Zr2Ag3 (I4/mmm), (110) surface, 9.5 Å thick film by PBEsol -> electron work function 4.13 eV
Ag8Cu (R-3), (0001) surface, 6.9 Å thick film by LDA (remark: doubtful) -> electron work function 4.96 eV
Mg2RuIn (P6_3/mmc), (0001) surface, 12.5 Å thick film by rMS-RPBEl -> electron work function 3.18 eV
MgNbCo2 (Fm-3m), (110) surface, 8.4 Å thick film by PBEsol -> electron work function 4.26 eV
NiCu3 (Pmmn), (001) surface, 12.9 Å film by PBEsol -> electron work function 4.91 eV
Nb4SbSe8 (F-43m), (001) surface, 10.6 Å thick film by HSE06 -> electron work function 5.02 eV
Sc2C (P-3m1), (10-10) surface, 14.2 Å thick film by WC -> electron work function 2.77 eV
W2S3Te (Cm), sheet, 3 layers by rVV10 (remark: doubtful) -> electron work function 5.80 eV
VNi, (110)-cut slab, thickness ≈ 9 Å, indexed as {100} in the underlying cubic cell, Pd substituted for the outermost Ni by r2SCAN -> electron work function 4.70 eV
RuOsTe4 (P2/m), (110) surface, 6.4 Å thick film by SG4 -> electron work function 4.43 eV
TiTaMnIr (F-43m), (110) surface, 6.5 Å film by rMS-RPBEl -> electron work function 4.36 eV
Ti3Ag (P4/nmm), (100) surface, 4.3 Å film by HSE03 (remark: doubtful: the cell's symmetry or starting geometry may have kept it from a lower structure) -> electron work function 3.53 eV
CaLa5Au6 (Immm), (100) surface, 7.9 Å thick film by r2SCAN -> electron work function 2.83 eV
CaZr4Zn5 (P4/mmm), (110) surface, 9.5 Å thick film by vdW-DF-C09 -> electron work function 3.36 eV
Ba2Ca3Ag2 (C2/m), (110) surface, 8.4 Å film by MS0 -> electron work function 2.51 eV
Ta4NbW (P4/mmm), (110) surface, 6.9 Å thick film by HSE06 -> electron work function 4.86 eV
TiGe2 (P6222), (0001) surface, 11.3 Å film by rVV10 -> electron work function 4.22 eV
Nb5W4Al (P4/mmm), (101) surface, 6.4 Å thick film by HSE06 -> electron work function 3.81 eV
Y6C2N (C2/m), (010) surface, 5.3 Å film by PBEsol -> electron work function 2.90 eV
TiNi4 (I4/m), (110) surface, 15.9 Å film by LDA -> electron work function 4.79 eV
AlB2-type USi2, (11-20) surface, 8.0 Å thick film by HSE06 (remark: doubtful) -> electron work function 3.77 eV [lab value: USi2 (phase not stated): work function = 3 eV (thermionic emission)]
Ni2AuSn4 (R-3m), (11-20) surface, 10.5 Å thick film by r2SCAN+rVV10 -> electron work function 4.62 eV
La2Pd2In (P4/mbm), (100) surface, 7.8 Å film by HSE06 -> electron work function 2.68 eV
Sc3RhNi2 (P4/mmm), (110) surface, 8.9 Å thick film by r2SCAN -> electron work function 3.76 eV